Calculated properties

* tetragonal Fe3Ni12Ge [#123]: DFT-r2SCAN calculated band gap E_g 0.0 eV
* triclinic C14H16F5N3O [#2]: r2SCAN+rVV10 N 2p PDOS per atom integrated over occupied states 3.3, N 2p-band center vs. VBM (occupied states) -4.24 eV, F 2p PDOS per atom integrated over occupied states 5.0, F 2p-band center vs. VBM (occupied states) -7.18 eV
* monoclinic LiSbBr6 [#12]: r2SCAN+rVV10 m* of holes at 19° from the normal to (100) 2.1 m0, m_h* (∥ b) 5.8 m0, effective mass of holes at 19° to the c-axis 9.5 m0
* monoclinic C16H19OP [#7]: r2SCAN+rVV10 ⟨V_Bader⟩(C) 11.3 Å^3, ⟨V_Bader⟩(H) 6.6 Å^3, ⟨V_Bader⟩(P) 5.0 Å^3, ⟨V_Bader⟩(O) 19.2 Å^3
* K2Pu2O7 [P21/m]: r2SCAN+U K 3p PDOS per atom integrated over occupied states 6.0, K 3p-band center vs. VBM (occupied states) -12.39 eV, Pu 6d PDOS per atom integrated over occupied states 1.5, Pu 6d-band center vs. VBM (occupied states) -3.97 eV, Pu 5f PDOS per atom integrated over occupied states 4.7, Pu 5f-band center vs. VBM (occupied states) -2.44 eV
* RaSr3Ti4O12 [P4/mmm]: DFT-r2SCAN Ti 3d PDOS per atom integrated over occupied states 2.0, Ti 3d-band center vs. VBM (occupied states) -3.24 eV, O 2p PDOS per atom integrated over occupied states 5.1, O 2p-band center vs. VBM (occupied states) -2.19 eV
* LiPuOSe [P4/nmm]: DFT-r2SCAN m_h (∥ ab) 9.1 m0, hole effective mass along the c axis 8.7 m0
* triclinic C22H16N2O14 [#2]: r2SCAN+rVV10 elastic constant C44 15.8 GPa, elastic constant C55 8.0 GPa, elastic constant C66 13.7 GPa, elastic constant C14 -1.5 GPa, elastic constant C15 3.5 GPa, elastic constant C16 -5.0 GPa